Calculated properties

At the RPBE level, RhAl (CsCl prototype), Σ3 (112)[1-10] symmetric tilt grain boundary, Cu on Al site (1 solute atom per 0.87 nm²) (remark: not checked against measurements) shows a free-surface minus interface segregation energy per solute atom (Rice-Wang, negative = embrittling), with the most stable site on either fracture surface of 0.32 eV.

According to DFT-r2SCAN, interstitial C at the coincidence interface of NiAl(110) with bcc Ta(110) (one solute atom per 0.70 nm², matched at 2:3 surface cells, rotated by 0°, Ta strained by 0.1% and 0.1%) (remark: this method missed its lab check; an idealized interface, with no sites tried inside the Ta; the conductor would break within itself first) has a Rice-Wang ΔW_sep per solute, solute retained on the cleaved Ta surface (< 0 embrittling) of -0.73 eV and a solute-induced change in work of separation, with the solute on the Ta side after fracture of -0.17 J m-2.